We ran optB88-vdW//rev-vdW-DF2 on the surface reaction MoNBr2(ads) + H(ads) → MoNBr(ads) + HBr(ads) on Mo/N-terminated β-Mo2N(001) (remark: the same calculation in rev-vdW-DF2 missed its lab check; no saddle, and the path may rise further) and found that its energy of the proposed path's top above the separately adsorbed reactants is 2.43 eV.